DFT results

MACE-MPA-0 (machine-learned potential) predicts that ZnAuY4 [No. 123] has an atomic volume of 26.9 A^3/atom.